Task: estimate the PET-OMat-S (machine-learned potential) result for Mg3SeTe2 (C222).
Answer: shear modulus (Hill average) 16.50 GPa, Young's modulus (Hill average) 43.77 GPa, Poisson's ratio (Hill average) 0.326, longitudinal speed of sound in a polycrystal 3.995 km/s, transverse speed of sound in a polycrystal 2.030 km/s and elastic Debye temperature 222.7 K

Q: What does SevenNet-l3i5 (machine-learned potential) give for AgAlSb4O12 (P2/m)?
A: The shear modulus (Hill average) is 45.17 GPa and the Young's modulus (Hill average) is 121.0 GPa.

Q: What does PET-OMat-S+D3(BJ) (machine-learned potential) give for HgMg3S3Se (P3m1)?
A: The shear modulus (Hill average) is 15.91 GPa, the Young's modulus (Hill average) is 43.53 GPa, the elastic constant C11 is 77.19 GPa, the elastic constant C12 is 47.65 GPa, the elastic constant C13 is 39.81 GPa and the elastic constant C33 is 86.99 GPa.

Q: What does PBEsol give for ZnSiO3 (R32)?
A: The shear modulus (Hill average) is 87.37 GPa, the Young's modulus (Hill average) is 232.8 GPa, the elastic constant C11 is 367.1 GPa, the elastic constant C12 is 219.3 GPa and the elastic constant C13 is 119.2 GPa.

Q: What does PBE give for MgZnGe4O10 (Amm2)?
A: The shear modulus (Hill average) is 66.83 GPa, the Young's modulus (Hill average) is 176.4 GPa, the Poisson's ratio (Hill average) is 0.320, the longitudinal speed of sound in a polycrystal is 7.064 km/s and the transverse speed of sound in a polycrystal is 3.638 km/s.

Q: What does SevenNet-l3i5 (machine-learned potential) give for SrZrCo4Ge4 (C2/m)?
A: The shear modulus (Hill average) is 43.24 GPa and the Young's modulus (Hill average) is 116.0 GPa.

Q: What does SevenNet-l3i5+D3(BJ) (machine-learned potential) give for MgZnSi2O6 (Pmc21)?
A: The shear modulus (Hill average) is 130.1 GPa, the Young's modulus (Hill average) is 333.9 GPa, the Poisson's ratio (Hill average) is 0.283, the longitudinal speed of sound in a polycrystal is 9.433 km/s, the transverse speed of sound in a polycrystal is 5.191 km/s and the elastic Debye temperature is 850.2 K.

Task: estimate the PET-OMat-S (machine-learned potential) result for PtNi2GeSi2 (Pm).
Answer: shear modulus (Hill average) 50.75 GPa, Young's modulus (Hill average) 137.3 GPa, Poisson's ratio (Hill average) 0.353, longitudinal speed of sound in a polycrystal 4.927 km/s, transverse speed of sound in a polycrystal 2.351 km/s and elastic Debye temperature 332.3 K

Task: estimate the PET-OMAD-S (machine-learned potential) result for SiSn (P-3m1).
Answer: shear modulus (Hill average) 22.10 GPa, Young's modulus (Hill average) 58.16 GPa, elastic constant C11 71.96 GPa, elastic constant C12 33.84 GPa, elastic constant C13 39.20 GPa and elastic constant C33 119.6 GPa

Q: What does SevenNet-0 (machine-learned potential) give for SnSiO4 (Pnc2) (remark: doubtful: it relaxed to a cell whose proportions differ from the given one's by over 8%)?
A: The shear modulus (Hill average) is 58.61 GPa, the Young's modulus (Hill average) is 152.5 GPa, the Poisson's ratio (Hill average) is 0.301, the longitudinal speed of sound in a polycrystal is 6.138 km/s, the transverse speed of sound in a polycrystal is 3.273 km/s and the elastic Debye temperature is 494.6 K.

Q: What does SevenNet-l3i5 (machine-learned potential) give for Ge2ZrSnO6 (P4/mmm)?
A: The shear modulus (Hill average) is 55.11 GPa, the Young's modulus (Hill average) is 148.9 GPa, the elastic constant C11 is 247.4 GPa, the elastic constant C12 is 169.4 GPa, the elastic constant C13 is 94.78 GPa and the elastic constant C33 is 285.7 GPa.

Q: What does PET-MAD-S 1.6 (machine-learned potential) give for NbAl2 (P6/mmm)?
A: The shear modulus (Hill average) is 73.77 GPa, the Young's modulus (Hill average) is 188.8 GPa, the elastic constant C11 is 222.3 GPa, the elastic constant C12 is 111.3 GPa, the elastic constant C13 is 79.32 GPa and the elastic constant C33 is 304.3 GPa.